Computed values

S on C's site at the Si core of the basal 90° Shockley partial in SiC [P63mc] (4H polytype, Burgers vector 1/3⟨1-100⟩, line along ⟨11-20⟩, glide plane (0001), core structure: glide set, with the single-period reconstruction, one defect per 12.3 Å of line) was studied in DFT (r2SCAN) (remark: not checked against measurements), where its (+2/0) transition level above the bulk valence band maximum for the defect at the dislocation core equals 1.49 eV, its ε(+2/+1) − E_VBM in the bulk equals 2.11 eV and its ε(+1/0) − E_VBM in the bulk equals 2.38 eV.

A metal with a share of the trapped electrons at interstitial H (charge -1; with two electrons trapped on metals) in amorphous In-Ga mixed oxide with a molar In-to-Ga ratio of 1:5 was studied in LAK ΔSCF on r2SCAN geometries (remark: not checked against measurements; a learned potential made the glass; some sites may ionize in a larger cell; some sites aren't minima in HSE06; most sites include a lasting rearrangement of the glass; most sites are probably less stable than at charge +1), where its 1σ width of the Ga 2p core-level shift (CLS) distribution for the 35 sites where that species is Ga equals 0.27 eV.

Nb at the coincidence interface between Ru(0001) and bcc Ta(110) (one impurity atom per 0.76 nm², near-coincidence match of 6:5 surface cells, in-plane rotation 19.5°, misfit accommodated by straining the tantalum 0.2% and -1.8%) was studied in DFT (r2SCAN) (remark: not checked against measurements; an idealized interface, with no sites tried inside the Ta; the conductor would break within itself first), where its solute segregation energy from a bulk Ru substitutional site to the Ta fracture surface (negative = favourable) equals 1.58 eV.

the reaction NH3* + I* → NH2* + HI* on Al/Cu-terminated θ-CuAl2(101) was studied in harmonic transition-state theory on rev-vdW-DF2 (remark: this method missed its lab check on barriers; only an estimate, as no saddle converged), where its log₁₀(k_1/s⁻¹), forward step, per site with θ = 1 for each adsorbed reactant, T = 200 °C equals -2.9, its log₁₀(k_1/s⁻¹), forward step, per site with θ = 1 for each adsorbed reactant, T = 300 °C equals -0.2, its log₁₀(k_1/s⁻¹), forward step, per site with θ = 1 for each adsorbed reactant, T = 400 °C equals 1.7 and its common logarithm of the rate constant of the back reaction in s⁻¹ per site, at 300 °C and unit coverages equals 10.1.

Within PBEsol with a finer k-mesh on r2SCAN+rVV10 geometries, a zero-bias junction of FE Hf0.5Zr0.5O2(001) (Pca2_1) with O-terminated IrO2(100) on both sides (8 cation planes thick, ordered alloy, rutile IrO2 strained to fit the film, abrupt single-domain model, polarization counted from cubic fluorite, with 1 O added for each outermost cation at its top interface, polarized toward the top interface) (remark: not checked against measurements; the reference film became distorted at an interface; includes any change in the interface's reconstruction) is found to have an uncorrected oxygen incorporation energy at the stoichiometric interface with respect to O2 at 0 K of -0.34 eV per O added.

B on Ga's site next to Mg on Ga's site in wurtzite GaN [P63mc] (charge 0, spin 1/2, about C1 symmetry, nucleus: N with 4 Ga at 1.94 to 1.96 Å, 2.97 Å from the atom with the most spin) was studied in r2SCAN on HSE06 geometries (remark: in a test radical the isotropic part was over 25% off the all-electron value), where its isotropic ¹⁴N hfcc equals 5.17 MHz and its ¹⁴N dipolar HFCC A_dip (A∥ = A_iso + 2A_dip) equals 2.86 MHz.

A pair made of substitutional F on the O site and substitutional Ba on the Hf site in monoclinic HfO2 [P2_1/c] (O site with Hf coordination number 3 and average bond distance 2.08 Å, supercell moment 1 μB for charge +2, 0 μB for charge +1) was studied in DFT (r2SCAN) (remark: one charge would lose its carrier to a band; such energies were too low in their lab check), where its vertical emission energy for radiative electron capture at charge state +2 equals 3.48 eV.

Migration of the P interstitial in WC [P-6m2] (stable configuration: substitutional P on the C sublattice plus the ejected C atom) was studied in r2SCAN+rVV10 on rescaled r2SCAN geometries (remark: not checked against measurements; the small cell strains the interstitial, raising its energy; the small cell strains the saddle, raising its energy; the barrier within one plane is at rougher settings; one hop wasn't confirmed by a DFT saddle, so a barrier may be higher), where its migration energy E_m within the (001) plane excluding ZPE equals 2.24 eV and its energy barrier to diffusion parallel to the (001) plane with zero-point vibrational energy from r2SCAN equals 2.22 eV.

Within r2SCAN+rVV10, W(NtBu)2(NMe2)2 adsorbed on bare hexagonal La2O3(0001) (molecular adsorption, coverage 0.62 nm⁻²) (remark: not checked against measurements) is found to have a ΔE_ads (negative means binding) of -2.24 eV.

Within r2SCAN+rVV10//rev-vdW-DF2, the reaction H2* → 2 H* on Al-terminated RuAl(100) precovered with 20.5 H per nm² (1.07 nm² cell) (remark: not checked against measurements) is found to have an energy change of the surface reaction, each species adsorbed on its own of 0.52 eV.

Within ωB97M-V/SMD//B3LYP-D4, Sc–O bond cleavage in Sc(OH)F(H2O)-OSc(OH)2(H2O) (a cluster model of Sc2O3) by H3PO4 in aqueous solution (3 additional explicit H₂O, etchant at 1 mol L⁻¹, path starting with binding of the new group at the metal center) (remark: this method missed its lab check; the metal has fewer neighbors than in many solids, so may react far more easily than its film; the metal may hold too few waters; ωB97M-V's barriers on metals are below measured ones; forms with a further bridge, which can be much lower, were left out) is found to have a free energy of activation ΔG_act (25 °C, max. rise from reactants or any prior minimum) of 51.0 kJ mol⁻¹ and a log10(k_Eyring/s⁻¹) per bond at 25 °C with 1 mol/L etchant of 3.9.

Within r2SCAN with half a core hole, an O atom (neighbours In at 2.03 Å (which has 5 O), In at 2.11 Å (5 O), In at 2.19 Å (4 O); 2.59 Å from the defect) at an O vacancy (charge +2; the missing O was bonded to 3 In; nearest metals In at 2.3 Å, In at 2.5 Å, In at 2.8 Å, In at 3.0 Å and In at 3.1 Å) in amorphous mixed oxide of indium, gallium and zinc in the atomic proportions 4:1:1 (1 eV broadening, energies calibrated against the measured ZnO peak) (remark: such values missed their lab check; a learned potential made the glass) is found to have an O K-edge onset energy (σ = 0.25 Mb) of 530.78 eV, an O K-edge XAS intensity-weighted average energy (IWAE, 528–548 eV) of 538.28 eV, an oxygen K-edge absorption peak energy (1st of 4 peaks) of 532.9 eV, a position of the 2nd of 4 oxygen K-edge absorption peaks of 535.7 eV, an energy of the 3rd of 4 absorption maxima at the oxygen K edge of 537.9 eV and an energy of the 4th of 4 peaks in the oxygen K-edge X-ray absorption spectrum of 545.6 eV.